When an unsupported 8-cation-layer (101) slab cleaved from ferroelectric o-HfO2 (Pca21) (polar axis c, with 4 H2O taken up on each face and 1 × (H⁺ taken off on the positive face and H⁺ added on the negative face) per 36 Å² cell) is calculated with r2SCAN+rVV10 (remark: not checked against measurements; the bare film is only metastable; some molecules are loosely bound and turn easily; sensitive to the arrangement of H), the change in ionisation energy from the bare film (from the bulk band edge, mean of both faces) is -1.06 eV. When an m-Hf0.5Zr0.5O2 (-111) slab in vacuum (P21/c, 5 cation layers) (Hf and Zr in alternate planes, with 4 × (O replaced by NH) on each face per 44 Å² cell) is calculated with one-shot HSE06 on r2SCAN+rVV10 orbitals and geometries (remark: not checked against measurements; sensitive to the arrangement of H), the change in ionisation energy from the bare film (from the bulk band edge, mean of both faces) is -2.24 eV. We ran HSE06 on r2SCAN+rVV10 geometries on a free-standing (111) film of 3 cation layers cut from monoclinic (P21/c) ZrO2 (with 4 × (O replaced by 2 F) on each face per 49 Å² cell) (remark: not checked against measurements) and found that its change in ionisation energy from the bare film (from the bulk band edge, mean of both faces) is 2.81 eV.